When a Zn atom (neighbours O at 1.89, 1.96 and 2.02 Å; H at 1.68 Å; nearest metal Zn at 2.73 Å; 1.68 Å from the defect) at an O vacancy holding one H (charge +1; as H on metal; the missing O was bonded to 1 In and 3 Zn; nearest metals Zn at 1.7 Å, In at 1.9 Å, Zn at 2.2 Å, Zn at 2.7 Å and In at 3.3 Å) in a-In-Zn-O (cation ratio In:Zn = 1:2) is calculated with r²SCAN ΔSCF (remark: not checked against measurements; a learned potential made the glass; without the cell's charged background, about 0.2 eV higher per unit of positive charge), the Zn 2p chemical shift in binding energy, referenced to the average of all Zn sites in the defect-free film is 0.64 eV.
When a Zn atom (neighbours O at 1.93, 1.96 and 2.00 Å; H at 1.65 Å; nearest metal Ga at 2.81 Å; 1.65 Å from the defect) at interstitial H (charge -1; as H on metal; nearest metals Zn at 1.7 Å, Ga at 1.7 Å, Ga at 2.8 Å, Ga at 3.0 Å and Ga at 3.4 Å) in a-Ga-Zn-O (cation ratio Ga:Zn = 2:1) is calculated with LAK ΔSCF on r²SCAN geometries (remark: not checked against measurements; a learned potential made the glass; usually not the lowest form at this charge; without the cell's charged background, about 0.2 eV higher per unit of positive charge), the Zn 2p chemical shift in binding energy, referenced to the average of all Zn sites in the defect-free film is 0.74 eV.
When a Zn atom (with a share of the trapped electrons; neighbours O at 1.95 and 1.96 Å; nearest metal In at 2.72 Å; 1.53 Å from the defect) at an O vacancy with one H 3.5 Å away (charge -1; as H on metal; the missing O was bonded to 1 In and 3 Zn; the metals nearest to the vacant site are Zn at 1.5 Å, Zn at 2.0 Å, Zn at 2.1 Å, In at 2.1 Å and In at 3.5 Å) in a-In-Zn-O (cation ratio In:Zn = 1:3) is calculated with r²SCAN ΔSCF (remark: not checked against measurements; a learned potential made the glass; it may ionize in a larger cell; metals trap two of the electrons, and in HSE06 such forms are almost never as stable as charge +1; without the cell's charged background, about 0.2 eV higher per unit of positive charge), the Zn 2p chemical shift in binding energy, referenced to the average of all Zn sites in the defect-free film is 0.26 eV.
When a Zn atom (with a share of the trapped electrons; neighbours O at 2.02, 2.07 and 2.17 Å; nearest metal Zn at 2.40 Å; 3.74 Å from the defect) at interstitial H (charge -1; as a hydroxyl; nearest metals Ga at 2.4 Å, Ga at 2.5 Å, Zn at 2.8 Å, Ga at 2.8 Å and Zn at 3.3 Å) in amorphous Ga-Zn oxide (Ga:Zn = 1:2) is calculated with LAK ΔSCF on r²SCAN geometries (remark: not checked against measurements; a learned potential made the glass; it may ionize in a larger cell; metals trap two of the electrons, and in HSE06 such forms are almost never as stable as charge +1; includes a lasting rearrangement of the glass; without the cell's charged background, about 0.2 eV higher per unit of positive charge), the Zn 2p chemical shift in binding energy, referenced to the average of all Zn sites in the defect-free film is -0.55 eV.
We ran LAK ΔSCF on r²SCAN geometries on a metal with a share of the trapped electrons at interstitial H (charge -1; with two electrons trapped on metals) in In-Ga-Zn oxide (amorphous, 1:4:1 metal atomic ratio) (remark: not checked against measurements; a learned potential made the glass; without the cell's charged background, about 0.2 eV higher per unit of positive charge; some sites may ionize in a larger cell; some sites include a lasting rearrangement of the glass; most sites are probably less stable than at charge +1) and found that its site-averaged Zn 2p CLS (6 Zn sites, site BE minus mean Zn BE in the defect-free film) is -0.31 eV, its lowest Zn 2p binding energy shift among 6 Zn sites with respect to the Zn average in the defect-free film is -0.54 eV and its highest zinc 2p binding-energy shift among the 6 sites occupied by zinc, with that element's mean in the defect-free film taken as zero is 0.04 eV.
When a Zn atom (with a share of the trapped electrons; neighbours O at 1.96, 1.96 and 2.13 Å; nearest metal In at 2.61 Å; 4.0 Å from the defect) at interstitial H (charge -1; as a hydroxyl; nearest metals Zn at 2.3 Å, Zn at 2.3 Å, Zn at 2.5 Å, Zn at 2.5 Å and In at 2.6 Å) in amorphous In-Zn oxide (In:Zn = 1:5) is calculated with LAK ΔSCF on r²SCAN geometries (remark: not checked against measurements; a learned potential made the glass; it may ionize in a larger cell; metals trap two of the electrons, and in HSE06 such forms are almost never as stable as charge +1; without the cell's charged background, about 0.2 eV higher per unit of positive charge), the Zn 2p chemical shift in binding energy, referenced to the average of all Zn sites in the defect-free film is 0.04 eV.
We ran r²SCAN ΔSCF on a Zn atom (neighbours O at 1.85, 1.97 and 2.10 Å; H at 1.67 Å; nearest metal In at 3.03 Å; 1.67 Å from the defect) at an O vacancy holding one H (charge +1; as H on metal; the missing O was bonded to 2 In and 2 Zn; nearest metals Zn at 1.7 Å, In at 2.2 Å, In at 2.5 Å, Zn at 2.7 Å and Ga at 3.2 Å) in amorphous In-Ga-Zn oxide (In:Ga:Zn = 1:1:2) (remark: not checked against measurements; a learned potential made the glass; without the cell's charged background, about 0.2 eV higher per unit of positive charge) and found that its Zn 2p chemical shift in binding energy, referenced to the average of all Zn sites in the defect-free film is 0.48 eV.
We ran LAK ΔSCF on r²SCAN geometries on a Zn atom (neighbours O at 1.83, 2.02, 2.07 and 2.07 Å; nearest metal Zn at 2.60 Å; 2.44 Å from the defect) at interstitial H (charge +1; as a hydroxyl; nearest metals Zn at 2.4 Å, Zn at 2.4 Å, Zn at 2.5 Å, Zn at 2.7 Å and In at 2.7 Å) in In-Ga-Zn oxide (amorphous, 1:1:4 metal atomic ratio) (remark: not checked against measurements; a learned potential made the glass; without the cell's charged background, about 0.2 eV higher per unit of positive charge) and found that its Zn 2p chemical shift in binding energy, referenced to the average of all Zn sites in the defect-free film is 0.54 eV.
When a Zn atom (neighbours O at 1.97, 1.99 and 2.03 Å; H at 1.56 Å; nearest metal Zn at 2.90 Å; 1.56 Å from the defect) at interstitial H (charge -1; as H on metal; nearest metals Zn at 1.6 Å, Ga at 2.6 Å, Zn at 2.7 Å, Zn at 3.0 Å and Ga at 3.0 Å) in a-Ga-Zn-O (cation ratio Ga:Zn = 1:5) is calculated with LAK ΔSCF on r²SCAN geometries (remark: not checked against measurements; a learned potential made the glass; usually not the lowest form at this charge; includes a lasting rearrangement of the glass; without the cell's charged background, about 0.2 eV higher per unit of positive charge), the Zn 2p chemical shift in binding energy, referenced to the average of all Zn sites in the defect-free film is 0.00 eV.
When a Zn atom (neighbours O at 1.91, 1.92, 2.11 and 2.13 Å; nearest metal Ga at 2.88 Å; 3.93 Å from the defect) at an O vacancy (charge +2; the missing O was bonded to 1 In, 1 Ga and 2 Zn; nearest metals Zn at 2.2 Å, Ga at 2.3 Å, Zn at 2.4 Å, In at 2.6 Å and Zn at 3.4 Å) in In-Ga-Zn oxide (amorphous, 2:1:3 metal atomic ratio) is calculated with LAK ΔSCF on r²SCAN geometries (remark: not checked against measurements; a learned potential made the glass; without the cell's charged background, about 0.2 eV higher per unit of positive charge), the Zn 2p chemical shift in binding energy, referenced to the average of all Zn sites in the defect-free film is 0.11 eV.
When a Zn atom (neighbours O at 1.90, 1.96, 2.03 and 2.08 Å; nearest metal Zn at 2.68 Å; 3.79 Å from the defect) at interstitial H (charge +1; as a hydroxyl; nearest metals Zn at 2.4 Å, Zn at 2.5 Å, Zn at 2.5 Å, In at 2.6 Å and In at 3.0 Å) in amorphous In-Ga-Zn oxide (In:Ga:Zn = 2:1:2) is calculated with LAK ΔSCF on r²SCAN geometries (remark: not checked against measurements; a learned potential made the glass; includes a lasting rearrangement of the glass; without the cell's charged background, about 0.2 eV higher per unit of positive charge), the Zn 2p chemical shift in binding energy, referenced to the average of all Zn sites in the defect-free film is -0.14 eV.
We ran HSE06 ΔSCF on a Zn atom (bonded to 3 O at 1.85 to 1.99 Å; 3.9 Å from the defect's centre; 0.4 Å into the amorphous InGaZnO4 from the interface) at N on O's site with added H (charge +6; 3.7 Å into the amorphous InGaZnO4 from the interface) in a stack of a-Al2O3 on a-InGaZnO4 (remark: atoms' shifts narrowly missed their lab check; one small model of the interface; includes a wider rearrangement of the stack; an unsure alignment; atoms move off their sites) and found that its ΔEB(Zn 2p) relative to the same atom in the defect-free system is 2.38 eV.
We ran LAK ΔSCF on r²SCAN geometries on a Zn atom (neighbours O at 1.89, 1.95 and 2.02 Å; H at 1.71 Å; nearest metal Zn at 2.86 Å; 1.71 Å from the defect) at interstitial H (charge -1; as H on metal; nearest metals Zn at 1.7 Å, Zn at 1.8 Å, Zn at 1.9 Å, Zn at 2.4 Å and Ga at 3.1 Å) in In-Ga-Zn oxide (amorphous, 1:3:6 metal atomic ratio) (remark: not checked against measurements; a learned potential made the glass; usually not the lowest form at this charge; includes a lasting rearrangement of the glass; without the cell's charged background, about 0.2 eV higher per unit of positive charge) and found that its Zn 2p chemical shift in binding energy, referenced to the average of all Zn sites in the defect-free film is 0.21 eV.
We ran HSE06 ΔSCF on r²SCAN geometries on Zn-site Ge (GeZn) in sphalerite zinc selenide (charge +2, atom: Zn with 4 Se at 2.42 to 2.57 Å, 4.1 Å from the defect) (remark: such values missed their lab check, which had only other elements) and found that its Zn 2p core-level binding energy shift from the defect-free crystal is 0.77 eV.
We ran HSE06 ΔSCF on r²SCAN geometries on a Zn atom (neighbours O at 2.04, 2.05, 2.05 and 2.27 Å; H at 1.92 Å; nearest metal In at 3.13 Å; 1.92 Å from the defect) at interstitial H (charge -1; as H on metal; nearest metals Zn at 1.9 Å, In at 1.9 Å, In at 2.1 Å, In at 3.1 Å and In at 3.2 Å) in amorphous In-Ga-Zn oxide (In:Ga:Zn = 3:1:1) (remark: not checked against measurements; a learned potential made the glass; usually not the lowest form at this charge; includes a lasting rearrangement of the glass; without the cell's charged background, about 0.2 eV higher per unit of positive charge) and found that its Zn 2p chemical shift in binding energy, referenced to the average of all Zn sites in the defect-free film is 0.27 eV.
We ran LAK ΔSCF on r²SCAN geometries on a Zn atom (neighbours O at 2.11, 2.12, 2.15 and 2.25 Å; H at 1.64 Å; nearest metal Zn at 3.14 Å; 1.64 Å from the defect) at interstitial H (charge -1; as H on metal; nearest metals Zn at 1.6 Å, Zn at 2.4 Å, In at 2.7 Å, In at 3.3 Å and In at 3.4 Å) in a-In-Zn-O (cation ratio In:Zn = 2:1) (remark: not checked against measurements; a learned potential made the glass; usually not the lowest form at this charge; without the cell's charged background, about 0.2 eV higher per unit of positive charge) and found that its Zn 2p chemical shift in binding energy, referenced to the average of all Zn sites in the defect-free film is 0.01 eV.